- VW2Cr in P4/mmm: DFT-r2SCAN DOS at E_F with SOC 0.46 per eV per atom, E_coh with spin-orbit coupling 5.81 eV/atom
- Pd12CuAu6 in R-3: DFT-r2SCAN magnitude of the Pd spin magnetic moment with spin-orbit coupling 0.14 μB, total spin moment (SOC included) 1.65 μB per formula unit
- rubidium tetraiodozincate (Rb2ZnI4) in P21/m: r²SCAN+rVV10 ΔE_hull 0.0 meV per atom, E_coh per atom 2.61 eV/atom, density ρ 4.19 g/cm3, formation energy per atom including spin-orbit coupling -1.286 eV/atom
- NbIBrCl2 in Immm: r²SCAN+rVV10 electron effective mass along the c axis 1.5 m_e, a-axis electron effective mass 4.1 m_e, electron effective mass along the b axis 4.1 m_e
- ScIrGa in P-62m: DFT-r2SCAN reflectance trough wavelength 580 nm, reflectivity at the dip wavelength 37 %
- In6Bi in R-3: DFT-r2SCAN mean Bader basin volume V_Bader of In 27.0 Å3, mean Bader basin volume V_Bader of Bi 33.0 Å3
- NbTe3 in Cmcm: r²SCAN+rVV10 worst-axis resistivity scaling figure of merit ρ_0 × λ 98.6 ×10⁻¹⁶ Ω m²
- K3OsO4(OH)2 in P21/m: DFT-r2SCAN site-resolved magnetic moment (Os) 0.36 μB
- KNaCuF6 in P312: DFT-r2SCAN ΔE_hull 39 meV per atom, E_coh per atom 3.36 eV/atom, density ρ 2.77 g/cm3
- Hf4C2BiS in P-6m2: DFT-r2SCAN number of electrons in occupied 6p states per Bi atom 3.4, barycentre of the filled part of the Bi 6p band referenced to the Fermi energy -3.84 eV, number of electrons in occupied 3p states per S atom 4.6, barycentre of the filled part of the S 3p band referenced to the Fermi energy -5.61 eV
- PbPdNpSe3 in P21/m: r²SCAN+rVV10 avg. Bader charge (Pb) 0.99 e, avg. Bader charge (Pd) -0.09 e, avg. Bader charge (Np) 1.80 e, avg. Bader charge (Se) -0.90 e
- C8H2Cu2O6 in R-3: r²SCAN+rVV10 effective mass of electrons in the (001) plane 43 m_e